NdEuCuS$_{3}$ (#62)
functional: r²SCAN
electrons per atom (filled shells, S 3p): 4.7
band centre from the valence band top (filled shells, S 3p): -4.15 eV

Mo$_{13}$Mn$_{3}$ (#38)
functional: r²SCAN
electrons per atom (filled shells, Mo 4d): 5.2
band centre from the Fermi level (filled shells, Mo 4d): -2.73 eV
electrons per atom (filled shells, Mn 3d): 5.6
band centre from the Fermi level (filled shells, Mn 3d): -2.80 eV